First-principles data

With r²SCAN+rVV10, we obtain for C₁₀H₈I₂N₂Pd (space group C2/c, no. 15) a ⟨d⟩ from the Pd site to its 2 NNs of 2.071 Å.